Simulation summary

LaTaN₂ in No. 62 by DFT (r2SCAN) → reflectance at 450 nm 34 %, reflectance at 550 nm 39 %, reflectance at 633 nm 43 %, reflectance at 650 nm 45 %